Computed values

- WSrO₄ (I4₁/amd), constrained to the BaWO₄ lattice: DD-r2SCANH calculated smallest direct gap 8.065 eV
- CdTe (Pnma), constrained to the HgTe lattice: HSE06+D3(BJ) calculated smallest direct gap 1.762 eV; vs experiment: unstrained CdTe (cubic, F-43m): band gap 1.44 eV (direct)